Calculations on Pb2Sn2MgCdSe6 (C2) with HSEsol (remark: doubtful: it includes the strain energy of another functional's geometry) yield a ΔH_mix relative to PbSnCdSe3 (Imm2) and PbSnMgSe3 (Imm2) of -1.803 meV/atom.